| formula | case | functional | remark | result |
|---|---|---|---|---|
| bare Ru(0001) | reaction Ru(chd)(CO)3 → Ru(chd)(CO)2* + CO* (Ru(chd)(CO)3 = tricarbonyl(1,3-cyclohexadiene)ruthenium) at a full inhibitor layer of ethanol (bound by EtOH → C2H5O* + ½ H2; 5.7 per nm²), 1.57 nm² cell | optB88-vdW//r2SCAN+rVV10 | not checked against measurements; a spectator ligand has slipped on or left its metal; the inhibitors move aside, over an unknown barrier | reaction energy from the separated reactants to the adsorbed products -1.46 eV |
| MoO₂Br* → MoOBr* + O* on Mo(111) | - | optB88-vdW//rev-vdW-DF2 | this method puts whole depositions too far uphill | ΔrE for separately adsorbed species 0.34 eV |